Computed values

With DD-r²SCAN, we obtain for scandium at the silicon position (Sc(Si)) in α-quartz SiO2 [P3_221, no. 154] (total magnetic moment 1 μB for q = 0 and 0 μB for q = -1) (remark: such values missed their lab check) a relaxation energy (charge 0, from the geometry of charge -1) of 1.55 eV, a Huang Rhys factor (charge 0, from the geometry of charge -1) of 38, an effective phonon energy (charge 0, along the 0/-1 configuration coordinate) of 34 meV, a relaxation energy (charge -1, from the geometry of charge 0) of 1.77 eV, a Huang Rhys factor (charge -1, from the geometry of charge 0) of 35 and an effective phonon energy (charge -1, along the 0/-1 configuration coordinate) of 45 meV.

With DD-r²SCAN, we obtain for palladium at the hafnium position (Pd(Hf)) in m-HfO2 (total magnetic moment 1 μB for q = -3 and 0 μB for q = -4) (remark: it has rearranged away from the named sites; a lower electronic state was found; such values missed their lab check) a relaxation energy (charge -3, from the geometry of charge -4) of 2.05 eV and a relaxation energy (charge -4, from the geometry of charge -3) of 1.98 eV.